Computed values

At the DFT (r2SCAN) level, GaRhTi2 (space group F-43m) shows an average Bader volume of Ti of 11.2 Å³, an average Bader volume of Rh of 21.6 Å³ and an average Bader volume of Ga of 15.9 Å³.

At the DFT (r2SCAN) level, Mn2RhV3 (space group P4/mmm) shows a shear modulus of elasticity of 80.7 GPa, a Young's modulus (Y) of 196 GPa, a Poisson ratio of 0.21, a volumetric mass density of 7.49 g/cm³, a hydrostatic bulk modulus of 115 GPa and a universal anisotropy factor AU of 0.23.

According to r2SCAN with spin–orbit coupling, Mg6O8Pb (space group Fm-3m) has a valence-band spin splitting Δv of 0.00 meV, a valence-band spin-splitting constant of 0.00 eV Å, a spin splitting ΔCB of 0.00 meV and a conduction-band spin-splitting coefficient α of 0.00 eV Å.

At the DFT (r2SCAN) level, BiCeLi2S4 (space group P2/m) shows an energy above the convex hull of 19 meV/atom, a crystal binding energy relative to isolated atoms of 4.10 eV atom⁻¹ and a volumetric mass density of 4.62 g/cm³.

According to DFT (r2SCAN), CuInSiS4 (space group I-4) has an electron occupation of the 3d subshell per copper atom of 9.8, an occupied Cu 3d band center relative to the valence band maximum of -1.17 eV, an electron occupation of the 5s subshell per indium atom of 1.0, an occupied In 5s band center relative to the valence band maximum of -6.77 eV, an electron occupation of the 5p subshell per indium atom of 1.5 and an electron occupation of the 3p subshell per silicon atom of 2.2.

According to DFT (r2SCAN), B2CaLaPd2Pt6 (space group P6/mmm) has a La quadrupolar coupling magnitude of 71.7 MHz, a frequency of the uppermost La NQR line of 15.4 MHz, a Vzz(Pd) of -5.25 ×10²¹ V/m², a palladium electric field gradient (EFG) asymmetry parameter of 0.00, a Pd quadrupolar coupling magnitude of 83.9 MHz and a frequency of the uppermost Pd NQR line of 25.2 MHz.

According to r2SCAN+U, FeO6V2 (space group P1) has a net magnetic moment μ of 0.00 μB/atom.

According to r2SCAN+rVV10 shifted to the HSE06 gap, Fr2NiPo2 (space group Immm) has a real part of the refractive index for E ∥ a at 589 nm of 6.09, a n (E ∥ b, λ = 589 nm) of 3.62 and an index of refraction along c at a wavelength of 589 nm of 2.39.

According to r2SCAN+rVV10, C14H20O4 (space group P-1) has a formation enthalpy of -0.31 eV atom⁻¹.

According to DFT (r2SCAN), CCl4 (space group P21/c) has a non-SOC r2SCAN band gap of 4.62 eV.

At the DFT (r2SCAN) level, Co9Ta2Y (space group R-3m) shows a N(EF) of 1.10 per eV per atom.

According to DFT (r2SCAN), Sr2Pt4Ga3Sn (space group P-4m2) has a shear modulus of elasticity of 18.1 GPa, a Young's modulus (Y) of 51.2 GPa, a Poisson ratio of 0.42, a volumetric mass density of 10.3 g/cm³, a hydrostatic bulk modulus of 103 GPa and a universal anisotropy factor AU of 5.6.

At the r2SCAN+rVV10 level, C4H10CuIN2 (space group C2/m) shows an electron occupation of the 2p subshell per carbon atom of 2.7, an occupied C 2p band center relative to the valence band maximum of -7.09 eV, an electron occupation of the 5p subshell per iodine atom of 5.6 and an occupied I 5p band center relative to the valence band maximum of -3.19 eV.

According to DFT (r2SCAN), SmTl3 (space group Pm-3m) has a bare plasma frequency ωpl of 6.04 eV, a √⟨v_F²⟩ of 9.03 ×10⁵ m/s and a λ × ρ0 of 13.1 ×10⁻¹⁶ Ω m².

At the DFT (r2SCAN) level, B2O6S (space group Ibam) shows an average Bader volume of B of 1.2 Å³, an average Bader volume of S of 3.2 Å³ and an average Bader volume of O of 13.5 Å³.

According to DFT (r2SCAN), Hf3Rh3Ti2 (space group P63/mcm) has a shortest Ti–Ti distance of 2.60 Å, a minimum titanium–rhodium bond distance d_min of 2.72 Å and a minimum hafnium–rhodium bond distance d_min of 2.76 Å.

According to r2SCAN+rVV10, Ba2La4O2Sb3 (space group I4/mmm) (remark: metallic, and in good metals electrons carry most of the heat) has a B/G ratio of 1.90, a longitudinal wave speed cL of 3.94 km/s, a transverse speed of sound of 2.19 km/s, an average speed of sound of 2.44 km/s, a Debye temperature θD of 233 K and a κph,min of 0.48 W/m·K.

According to r2SCAN+rVV10, Ag2BeSnTe4 (space group I-42m) has a mean net atomic charge of Ag from Bader analysis of 0.13 e, a mean net atomic charge of Be from Bader analysis of 1.54 e, a mean net atomic charge of Sn from Bader analysis of 0.82 e and a mean net atomic charge of Te from Bader analysis of -0.65 e.

At the r2SCAN shifted to the HSE06 gap level, AmFr4O5 (space group C2) shows a n (E ∥ b, λ = 589 nm) of 1.92, a 589 nm refractive index along an indicatrix axis inclined at 65° to a of 2.01 and a refractive index at 589 nm at 21° to the c axis of 2.07.

According to DFT (r2SCAN), Ag6AuSb (space group P4/mmm) has a mean net atomic charge of Ag from Bader analysis of 0.06 e, a mean net atomic charge of Au from Bader analysis of -0.37 e and a mean net atomic charge of Sb from Bader analysis of 0.03 e.

According to hybrid DFT (HSE06), La2O7Si2 (space group P21/c) has a theoretical energy band gap of 6.29 eV.

At the r2SCAN+rVV10 level, Bi2CuUS6 (space group R3) shows a net magnetic moment μ of 0.10 μB/atom.

According to r2SCAN+rVV10, As2P (space group Cm) has a mean net atomic charge of As from Bader analysis of 0.10 e and a mean net atomic charge of P from Bader analysis of -0.19 e.

According to DFT (r2SCAN), BaNpO6Pd (space group P-31c) has a μ_Np of 1.04 μB and a μ_O of -0.05 μB.

According to DFT (r2SCAN), Sc3PdZn2 (space group P-3m1) has a shear modulus of elasticity of 44.0 GPa, a Young's modulus (Y) of 114 GPa, a Poisson ratio of 0.30, a volumetric mass density of 5.64 g/cm³, a hydrostatic bulk modulus of 93.8 GPa and a universal anisotropy factor AU of 0.78.

At the r2SCAN+rVV10 level, AuBa3N (space group P21/m) shows a Ba 5d partial density of states at the Fermi level per eV per Ba atom of 0.51, an Au 5d partial density of states at the Fermi level per eV per Au atom of 0.018 and a N 2p partial density of states at the Fermi level per eV per N atom of 0.16.

At the r2SCAN+rVV10 level, Ac3K4PuS8 (space group R-3m) shows a V/N of 29.7 A^3/atom.

According to DFT (r2SCAN), YCo2AlC (space group Cmcm) has a formation enthalpy of -0.34 eV atom⁻¹.

At the r2SCAN+rVV10 level, BaBr6Pb2 (space group P-31m) shows an energy above the convex hull of 76 meV/atom, a crystal binding energy relative to isolated atoms of 3.40 eV atom⁻¹, a volumetric mass density of 4.90 g/cm³ and a DFT+SOC formation energy of -1.415 eV atom⁻¹.

According to DFT (r2SCAN), La5YAg6 (space group Cmmm) has a CIE 1976 lightness of 75, a CIELAB a* of -4, a CIE 1976 b* coordinate of 3 and a C* of 5.

At the r2SCAN+rVV10 level, C13H14Cl2N4OZn (space group P2/c) shows a C44 of 5.8 GPa, a C55 of 10.6 GPa, a C66 of 4.8 GPa, a C15 of -5.3 GPa, a C25 of 3.5 GPa and a C35 of 0.9 GPa.

At the hybrid DFT (HSE06) level, AgCLa (space group C2/m) shows a theoretical energy band gap of 0.00 eV.